DFT results

## Zr2Pt3AgSb3 (Imm2)
r2SCAN+rVV10, averaged at 300 K results
average hole effective mass: 0.35 m₀

## rhombohedral CaPbPd3S2 (No. 166)
r²SCAN results
density ρ: 7.20 g/cm3
energy above the lowest-energy combination of other phases: 181 meV/atom
E_coh: 4.11 eV atom⁻¹
density of states at the Fermi energy: 0.11 per eV per atom